Calculated properties

* Pca2₁ HfO2 with La on 3.12% and P on 3.12% of the cation sites, relaxed lattice parameters and positions (zero stress), one Hf30LaPO64 SQS, no configurational averaging: HSE (remark: not checked against measurements) one third of the trace of the optical dielectric tensor 4.35
* C (carbon) (Fd-3m), complex formed by beryllium on a lattice site and nitrogen on a lattice site, charge +1, spin 1, about C3v symmetry, nucleus: C with 4 C at 1.54 Å, 3.8 Å from the atom with the most spin, mean of 6 alike: HSE ¹³C isotropic hyperfine parameter a_iso 1.06 MHz, ¹³C anisotropic hyperfine parameter b (A∥ = a + 2b) 0.82 MHz, atomic spin population (Voronoi partitioning) 0.009 electrons, s-orbital spin population in the atom's PAW sphere 0.001 electrons, net p-electron spin within the atom's projector augmented-wave sphere 0.007 electrons
* Ru2Al3 (I4/mmm), free-standing 1.26 nm thick (101) film, 21 atomic layers, both faces Al-terminated and cut 0.58 Å above the next Al layer: RPBE on rescaled r2SCAN geometries (remark: not checked against measurements) energy ΔE above the bulk crystal at T = 0 K with Al metal as the reservoir for atoms in excess of stoichiometry 0.211 eV atom⁻¹, surface energy per nominal area at 0 K (excess atoms referenced to Al metal) 1.54 J/m^2
* the reaction Rh(EtCp)(cod)* + O* → Rh(cod)* + cyclo[C(CH2CH3)CH(O)CHCHCH]* on Rh(100), cod: 1,5-cyclooctadiene: rev-vdW-DF2 (remark: this method missed its lab check; an adsorbed state has a lower form, perhaps behind a barrier; only an estimate, as no saddle converged) transition-state energy relative to the separately adsorbed reactants 0.71 eV
* theta-phase CuAl2, (112)[1-10] symmetric tilt GB, Sn on Cu site, Cu-site substitution at the site of greatest compression, GB area per solute 0.83 nm²: r²SCAN (remark: not checked against measurements) segregation energy relative to a substitutional site in bulk CuAl2 (negative = favorable segregation) 0.13 eV
* amorphous In-Ga-Zn oxide (In:Ga:Zn = 10:1:1), O atom (bonded to 3 In and 1 Zn; 2.75 Å from the defect) at interstitial H (charge -1; as H on metal; nearest metals Zn at 1.9 Å, Ga at 2.0 Å, In at 2.1 Å, In at 3.1 Å and In at 3.1 Å): r²SCAN (remark: not checked against measurements; a learned potential made the glass; usually not the lowest form at this charge; without the cell's charged background, about 0.2 eV higher per unit of positive charge; with the core hole its sign may differ) O 1s binding energy shift without final-state effects, relative to the O average in the defect-free film 0.42 eV, O 1s binding energy shift without final-state effects, relative to the same atom in the absence of the defect -0.08 eV
* pristine bixbyite In2O3(111) surface, ligand transfer O* + CF4 → O-CF3* + F*, which hands F to a top In atom (originally bonded to 5 O), in-plane supercell area: 1.78 nm2: r2SCAN+rVV10 (remark: not checked against measurements; the ligand ends on another atom) ΔE_rxn (separated reactants → product) -2.01 eV
* aqueous oxidation of the Si-Ge bond of Si(OH)2-Ge on an edge of a ten-atom cage cut from silicon and capped with H, as on a (100) face, with Si elsewhere (a cluster model of SiGe) by HO2⁻, microsolvated by 3 additional H2O, c(etchant) = 1 mol/L, oxidation in multiple steps: r2SCAN-D4/SMD//B3LYP-D4 (remark: this method missed its lab check; ωB97M-V's barriers for Ge and SiGe are far above those from measured etch rates) largest free energy barrier at 25 °C measured from the reactants or any preceding minimum 42.5 kJ/mol, log10 of the per-bond transition state theory rate in s⁻¹ at 25 °C in 1 M etchant 5.3
* reaction Ir(cod)(Cp)* → Ir(cyclo[CCH2CH2CHCHCH2CH2CH])(Cp)* + H* on Ir(211) precovered with 7.7 CO per nm², 1.82 nm² cell, cod: 1,5-cyclooctadiene: optB88-vdW//rev-vdW-DF2 (remark: the same calculation in rev-vdW-DF2 missed its lab check on clean surfaces' barriers; any barrier to entering the layer is left out) TS energy vs. gas-phase reactant -1.14 eV
* theta-aluminum(III) oxide, complex formed by hafnium incorporated on the aluminum sublattice and interstitial hydrogen, charge -1, spin 1/2, on the Al site with 6 O at a mean 1.93 Å, about Cs symmetry, nucleus: O with 3 Al at 1.79 Å, 3.27 Å from the atom with the most spin: r2SCAN on HSE06 geometries oxygen-17 quadrupole coupling constant (QCC) 2.81 MHz, atomic spin population (Voronoi partitioning) 0.011 electrons
* amorphous In-Ga-Zn-O (In:Ga:Zn = 1:4:1), O vacancy holding one H (charge 0; as H on metal; the missing O was bonded to 3 Ga; nearest metals Ga at 1.8 Å, Ga at 2.1 Å, Ga at 2.3 Å, Zn at 2.8 Å and Ga at 3.1 Å): HSE06 on r2SCAN geometries (remark: not checked against measurements; a learned potential made the glass; this form is never the stable one in HSE06) overall ESR hyperfine broadening from In, Ga and H nuclei (standard deviation σ) 176.9 mT, root-mean-square width of the entire electron spin resonance spectrum arising from indium, gallium and hydrogen hyperfine interactions (neglecting the nucleus that broadens it most) 15.9 mT, spin participation ratio (as a fraction of a cell of about 170 atoms) 0.017
* WCl6 adsorbate on a tetragonal WSi2(112) slab with Si termination and a pre-existing Cl adlayer of 6.4 atoms nm⁻², periodic surface cell of 1.24 square nanometres: r2SCAN+rVV10//rev-vdW-DF2 (remark: the same calculation in rev-vdW-DF2 missed its lab check on clean surfaces; the surface itself rearranges; it may split as it lands; a ligand has nearly left the adsorbed molecule; an adsorbed state may be short-lived; the layer has a lower arrangement that the search missed; may include a further rebuilding of the surface) change in adsorption energy relative to the clean surface (positive = weaker binding) 2.00 eV